With r²SCAN-D4//ωB97X-D3(BJ), we obtain for the P(CF₃)⁻ + CF₃ channel of dissociative attachment to P(CF₃)₂ in the gas phase (remark: not checked against measurements) a thermodynamic threshold energy at 0 K of 0.84 eV.

Calculations on the IrF₂ + H⁻ channel of DEA to gaseous IrHF₂ with CCSD(T)//ωB97X-D3(BJ) (remark: not checked against measurements) yield a thermodynamic threshold energy at 0 K of 2.10 eV.

Calculations on the gas-phase dissociative ionization e⁻ + SiH3(hmds) → SiH2(hmds)⁺ + H + 2 e⁻ (hmds: bis(trimethylsilyl)amido) with r²SCAN-D4//ωB97X-D3(BJ) (remark: not checked against measurements) yield a thermodynamic threshold energy at 0 K of 9.78 eV.

With r²SCAN-D4//ωB97X-D3(BJ), we obtain for the Cl⁻ + OsO⁺ ion-pair channel of gas-phase OsOCl under electron impact (remark: not checked against measurements; a ground state's spin is unsure) a thermodynamic threshold energy at 0 K of 9.96 eV.